Simulation summary

| compound | symmetry | method | remark | energy of formation [eV/atom] |
|---|---|---|---|---|
| ReCuS2Se2 | P3m1 | LDA | doubtful: it includes the strain energy of another functional's geometry | -0.06 |
| ScFeRh | Imma | PBE | - | -0.53 |
| CsTlHBr | P4mm | PBE | - | -0.64 |
| TlGa3AlP5 | R3m | PET-MAD-S 1.6 (machine-learned potential) | - | -0.40 |